First-principles data

We ran r2SCAN on ZrNbFe (space group Amm2, no. 38) and found that its volume is 17.6 Å³/atom.